Calculated properties

DFT-r2SCAN gives AgAl2AsO6 (C2/c, No. 15) a calculated energy band gap of 2.60 eV. DFT-r2SCAN gives LaS3Zr (Pnma, No. 62) a mean Bader basin volume V_Bader of La of 20.6 Å³, a mean Bader basin volume V_Bader of Zr of 13.1 Å³ and a mean Bader basin volume V_Bader of S of 25.0 Å³. DFT-r2SCAN predicts that AuPtZnZr (F-43m, No. 216) has a Zr 4d PDOS per atom integrated over occupied states of 3.2, a zirconium 4d band centre (filled states only, Fermi level at zero) of -3.11 eV, a Pt 5d PDOS per atom integrated over occupied states of 9.1, a platinum 5d band centre (filled states only, Fermi level at zero) of -3.51 eV, an Au 5d PDOS per atom integrated over occupied states of 9.6 and a gold 5d band centre (filled states only, Fermi level at zero) of -5.36 eV. DFT-r2SCAN gives CaGeIr (P4/nmm, No. 129) a formation enthalpy of -0.73 eV/atom. DFT-r2SCAN gives GaMgPtRh (F-43m, No. 216) a V/N of 14.3 Å^3/atom. DFT-r2SCAN predicts that Al2Hf6Mn (P-62m, No. 189) has a bulk modulus B0 of 105 GPa. DFT-r2SCAN gives AcGa2PdPt2 (P-3m1, No. 164) a Fermi-level DOS including spin-orbit effects of 0.34 per eV per atom. DFT-r2SCAN predicts that Co8GaHf3 (R3m, No. 160) (remark: metallic, and in good metals electrons carry most of the heat) has a K/G of 3.12, a speed of longitudinal sound waves of 4.75 km s⁻¹, a vt of 2.25 km s⁻¹, a Debye velocity of 2.53 km s⁻¹, a Debye temperature θD of 319 K and a theoretical minimum κL of 0.92 W/(m·K). DFT-r2SCAN gives V3MnRu2 (P4/mmm) a mean Bader basin volume V_Bader of V of 10.0 Å³, a mean Bader basin volume V_Bader of Mn of 14.0 Å³ and a mean Bader basin volume V_Bader of Ru of 17.9 Å³. r2SCAN+rVV10 gives GeHgNa2S4 (I-4, No. 82) a mean Bader basin volume V_Bader of Na of 10.5 Å³, a mean Bader basin volume V_Bader of Hg of 24.9 Å³, a mean Bader basin volume V_Bader of Ge of 13.0 Å³ and a mean Bader basin volume V_Bader of S of 34.2 Å³. DFT-r2SCAN predicts that Ge2O7YYb (C2, No. 5) has an effective mass of electrons of 40.00 m_0. r2SCAN+rVV10 shifted to the HSE06 gap gives F4Ti (P-1, No. 2) a refractive index at 589 nm for light polarized at 45° to a of 1.59, a refractive index at 589 nm at 13° to the c axis of 1.61 and a 589 nm refractive index along an indicatrix axis inclined at 23° to b of 1.67.